{"formula": "GeI3", "sg": "R-3", "case": "on the lattice of SiI3", "xc": "HSE06+D3", "calculated bandgap [eV]": 2.87}
{"formula": "Mg2GaSbN4", "sg": "Pmn21, orthorhombic", "xc": "M08-SO", "calculated bandgap [eV]": 4.99}
{"formula": "BaAsO3", "sg": "Fm-3m, cubic", "xc": "HSE06", "calculated bandgap [eV]": 1.35}
{"formula": "Ga6Al2Se5S3", "sg": "P3m1", "xc": "HSE06+D3", "calculated bandgap [eV]": 1.89}
{"formula": "Ba2LuBiO6", "sg": "Fm-3m", "xc": "AM05", "calculated bandgap [eV]": 1.60}
{"formula": "Pt4Cu2Se3S3", "sg": "P3m1, trigonal", "xc": "TASK", "calculated bandgap [eV]": 0.00}
{"formula": "As2S3", "sg": "P-1", "experiment": "As2S3 (phase not stated): band gap = 2.44 eV", "xc": "MGGAC", "calculated bandgap [eV]": 2.68}
{"formula": "Pb2Cd3SeTe4", "sg": "I4mm", "case": "on the lattice of Pb2Zn3SeTe4", "xc": "SG4", "calculated bandgap [eV]": 0.00}
{"formula": "Lu5FeAg4", "sg": "P4/mmm, tetragonal", "case": "constrained to the Sc5FeAg4 lattice", "xc": "HSE06", "calculated bandgap [eV]": 0.00}
{"formula": "Ca2MgRu2", "sg": "Immm, orthorhombic", "xc": "HSE06", "calculated bandgap [eV]": 0.00}
{"formula": "GaB2N2P", "sg": "P3m1, trigonal", "xc": "MN15", "calculated bandgap [eV]": 2.95}
{"formula": "Sr6In2O", "sg": "Fm-3m, cubic", "case": "+0.5% uniaxial deformation along [111]", "xc": "HSE12s", "calculated bandgap [eV]": 0.00}